Calculated properties

| Crystal | Symmetry | Functional | Remark | Result |
|---|---|---|---|---|
| Ga2Al2SrBaO8 | P-3, no. 147 | r2SCAN meta-GGA | - | electron band mass 0.40 m_0 |
| WNbO4 | P2/m, no. 10 | r2SCAN+rVV10 | without LO-TO splitting | maximum zone-center phonon frequency (no LO-TO splitting) 622 cm⁻¹ |